DFT results

| crystal | symmetry | system | functional | remark | result |
|---|---|---|---|---|---|
| Nb₃Ti₃Zr | - | (001)-oriented slab, about 15 Å thick (on the ordered crystal's own axes), with Hf for the outermost Zr | HSE12s | - | density of states N(E) averaged over approximately EF ± 0.2 eV 1.132 states/eV per atom |
| BiAgSb₂Te₄ | I4/mmm | - | r²SCAN+D3(BJ)-ATM | - | calculated energy band gap 0.00 eV |
| Nb₃Ti₃Ge₄ | Amm2 | - | r²SCAN+rVV10 | doubtful: it includes the strain energy of another functional's geometry | E_f -0.66 eV/atom |
| Ta5Mo | C2/m | (100) surface, 19.6 Å film | DFT-HSE06 | - | calculated energy band gap 0.00 eV |
| RuPt | P-6m2 | (11-20) surface, 6.9 Å film | DFT-PBEsol | - | density of states N(E) averaged over approximately EF ± 0.2 eV 1.513 states/eV per atom |
| SnAuSc | - | (101̄0)-oriented slab, about 8 Å thick (on the ordered crystal's own axes), with Ag for the outermost Au | DFT (LDA) | - | WF 4.67 eV |
| Sn₂Zn₂Cu₄Se₃STe₄ | Cm | - | DFT-r2SCAN | - | E_f -0.36 eV/atom |
| Al₄Ga₄N₅As₃ | Cm | neutral Al vacancy (V_Al) (next to 2 N), 32-atom cell, from the pure elements | r²SCAN+SOC | - | E_f 2.75 eV |